Calculated properties

Calculations on a defect pair of the hydrogen interstitial and a substitutional carbon atom (H(i)–C(Si)) in diamond cubic silicon (space group Fd-3m) (spin-1/2 defect with charge 0 in a roughly C_3v configuration) with r²SCAN on HSE06 geometries yield a total spin-up minus spin-down population of the C atoms of 0.07 electrons, a total spin-up minus spin-down population of the H atoms of 0.12 electrons and a total spin-up minus spin-down population of the Si atoms of 0.81 electrons.
Calculations on a defect pair of a missing nitrogen atom and nitrogen-site carbon (VN–CN) in sinoite (disilicon dinitride oxide) (charge -1, spin 1/2, about C1 symmetry, nucleus: Si with 1 O at 1.62 Å and 3 N at 1.70 to 1.72 Å, 2.95 Å from the atom with the most spin) with HSE06 hybrid DFT (remark: the isotropic part lacks core polarization) yield a ²⁹Si principal hyperfine coupling constant (smallest in magnitude) of -30.1 MHz, a ²⁹Si A-tensor principal component of second-largest magnitude of -30.3 MHz and a ²⁹Si HF tensor principal value A_ii (largest in magnitude) of -37.1 MHz.
Calculations on hydrogen interstitial in low-density a-InGaZnO4 with a density of 5.53 g cm⁻³ (mean over the 3 sites having 1 Ga and 1 Zn as neighbours) with HSE06 hybrid DFT (remark: a learned potential made the glass; not checked against measurements; in r2SCAN it would probably ionise first at some sites) yield a lowest E_m for one H jump from metal to metal, charge -1 of 1.06 eV.
Calculations on wurtzite Al0.67Sc0.33N co-doped with Zn (8.33% of cation sites) and Si (8.33% of cation sites) (no applied stress, one SQS realization with cell contents Al24Sc16Si4Zn4N48) with r2SCAN meta-GGA (remark: the same calculation in r2SCAN+rVV10 missed its lab check) yield a thickness coupling coefficient kt² of 17.8 %.
With harmonic transition-state theory on r²SCAN+rVV10//rev-vdW-DF2, we obtain for the reaction Ru(EtCp)2* → Ru(EtCp)* + (EtCp)* on Ru(0001) precovered with 5.0 H per nm² (periodic surface cell of 1.59 square nanometres) (remark: the same calculation in rev-vdW-DF2 missed its lab check on clean surfaces' barriers; the search may have missed a lower arrangement of the layer; a lower path, on which other bonds change too, may exist; the path may rise further; only an estimate, as no saddle converged; may be too fast, as any rise to the separated fragments isn't counted) a log10 of the rate constant of the forward reaction in s⁻¹ at 200 °C of -4.6, a log10 of the rate constant of the forward reaction in s⁻¹ at 300 °C of -1.4, a log10 of the rate constant of the forward reaction in s⁻¹ at 400 °C of 0.8 and a log10 of the unblocked reaction probability per gas-surface encounter at 300 °C (no blocking by the layer) of -3.3.
With PBE0-D3(BJ)//ωB97X-D3(BJ), we obtain for the gas-phase dissociative ionization e⁻ + Ga(OAc)2 → Ga(OAc) + OAc⁺ (rearranged) + 2 e⁻ (remark: not checked against measurements) a thermochemical reaction threshold ΔE(0 K) of 10.09 eV.
With one-shot HSE06 on r²SCAN+rVV10 orbitals and geometries, we obtain for a free-standing (010) slab of antipolar orthorhombic (Pbca) Hf0.5Zr0.5O2 with 6 cation layers (indexing cell: 10.0 × 5.2 × 5.1 Å, cation order: alternating Hf/Zr planes, H2O coverage: 5 per 51 Å² cell on each face) (remark: this method missed its lab check; some molecules are loosely bound and turn easily; sensitive to the arrangement of H; the k-mesh can miss a band edge) a bulk-referenced ionization potential on the side with the higher vacuum level of 6.82 eV and an E_vac − E_VBM(bulk) on the side with the lower vacuum level of 6.61 eV.
With r²SCAN+rVV10, we obtain for the reaction O(surface) + 1/2 S2(g) → S(surface) + 1/2 O2(g) on initially bare monoclinic HfO2(-111), after replacing 6.9 O per nm² by S (1.31 nm² cell) (remark: not checked against measurements; a rebuilt layer, which a real surface needn't reach) an integral reaction energy at this coverage, averaged from zero coverage of 1.96 eV.
With HSE06 hybrid DFT, we obtain for gallium-site nickel (NiGa) in zinc-blende gallium arsenide a distance between Ni and its nearest neighbor As in the 0 charge state of 2.35 angstrom, a Ni off-site displacement, q = 0 of 0.10 angstrom, a distance between Ni and its nearest neighbor As in the -1 charge state of 2.37 angstrom, a Ni off-site displacement, q = -1 of 0.10 angstrom, a distance between Ni and its nearest neighbor As in the -2 charge state of 2.33 angstrom and a Ni off-site displacement, q = -2 of 0.03 angstrom.
Calculations on Ag solute at the Σ5(210)[001] STGB in bcc Mo (Γ = 1/0.89 atoms/nm²) with r2SCAN meta-GGA (remark: only its sign was checked against measurements) yield a Rice-Wang ΔW_sep per solute, no solute migration to a better surface site after cleavage (< 0 embrittling) of -0.39 eV and a change in work of separation per unit area (solute left in its as-cleaved position) of -0.07 J/m2.
With DD-PBE0 on HSE06 geometries, we obtain for interstitial C next to interstitial F in 4H-SiC (space group P63mc) (4H polytype, charge -2, spin 1/2, about Cs symmetry, nucleus: F with 4 Si at 1.91 to 2.05 Å, part of the defect, 2.39 Å from the atom with the most spin) an isotropic part of the fluorine-19 hyperfine coupling of -6.97 MHz, an anisotropic ¹⁹F hyperfine constant b (A∥ = a + 2b) of 3.58 MHz and a spin density integrated over the atom's Voronoi cell of 0.003 electrons.
Calculations on the reaction Ru(acac)2(CO)2 → Ru(acac)2(CO)* + CO (Ru(acac)2(CO)2 = bis(acetylacetonato)dicarbonylruthenium) on amorphous MoO3 with 4.1 OH/nm² (model of the native oxide on Mo) (in-plane cell area 1.46 nm², pressure of the gas 10 Pa) with transition-state theory on rev-vdW-DF2//r²SCAN+rVV10 (remark: this method missed its lab check on sticking probabilities; an upper limit; from a constrained structure, not a true saddle; its electronic state is in doubt; one patch of a glass that a learned potential made; with estimated vibrations) yield a base-10 logarithm of the unimolecular rate constant from the adsorbed state in s⁻¹ at 250 °C of -7.3.
Calculations on a Hf atom (in ClHf; bonded to Cl, and to 3 O of the surface) of the adsorbed product of the step O-H* + (O)2HfCl2* → (O)3HfCl* + HCl (earlier: HfCl4 binds at O-H and loses Cl as HCl, then the grafted group loses Cl as HCl to another O-H) on a-SiO2 functionalized with OH at 4.1 groups/nm² (adsorption density 0.69 nm⁻²) with HSE06 ΔSCF on r²SCAN+rVV10 geometries (remark: its lab check passed, but had no case like this; one small patch, and a learned potential made the glass; the surface is metastable, as it has a lower form; its calibration, in a metal, may not carry over; the product may have lower forms; less sure for a transition metal in a compound) yield a Hf 4f7/2 core-level binding energy (CLBE, from the surface's pre-adsorption vacuum level, aligned to one measured peak) of 23.28 eV.
With r2SCAN meta-GGA, we obtain for an O atom (bonded to 1 In and 3 Zn; 3.30 Å from the defect) at an O vacancy holding two H (charge 0; as two H on metals; the missing O was bonded to 1 In and 2 Zn; nearest metals Zn at 2.2 Å, In at 2.2 Å, Zn at 2.4 Å, In at 2.9 Å and Zn at 3.2 Å) in amorphous indium gallium zinc oxide with an atomic ratio of In:Ga:Zn = 2:1:3 (remark: not checked against measurements; a learned potential made the glass; with the core hole its sign may differ) an O 1s XPS binding energy shift (initial-state approximation) referenced to the mean of all O sites in the defect-free film of -0.49 eV and a ΔE_B(O 1s, initial state) with respect to the same site in the defect-free cell of 0.28 eV.
Calculations on gallium-site copper (CuGa) in alpha-gallium nitride (charge 0, spin 1, about Cs symmetry, nucleus: Ga with 4 N at 1.91 to 1.95 Å, 3.22 Å from the atom with the most spin, mean of 2 alike) with HSE06 hybrid DFT yield a ⁶⁹Ga nuclear quadrupole coupling eQV_zz/h of -6.48 MHz, a nuclear quadrupole coupling asymmetry η of 0.60, a spin density integrated over the atom's Voronoi cell of -0.002 electrons, an atomic s spin population ρ_s (PAW sphere) of -0.001 electrons, an atomic p spin population ρ_p (PAW sphere) of -0.002 electrons and a d-projected spin magnetization within the atom's PAW sphere of 0.002 electrons.
Calculations on F⁻ formation from gaseous CHF=CF by electron-induced ion-pair dissociation, leaving CHFC⁺ (parent molecule: 1,2-difluorovinyl radical) with ωB97M-V//ωB97X-D3(BJ) (remark: not checked against measurements) yield a thermochemical reaction threshold ΔE(0 K) of 11.88 eV.